Computed values

With r²SCAN, we obtain for Li at an interstitial site (Li_i) in Si2CN4 (silicon carbodiimide nitride) (Aea2, orthorhombic) (remark: this charge state isn't settled) a distance from the Li atom to its nearest neighbour, N (charge -1) of 1.93 Å, a distance from the Li atom to its nearest neighbour, N (charge -2) of 2.10 Å and a distance from the Li atom to its nearest neighbour, N (charge -3) of 2.10 Å.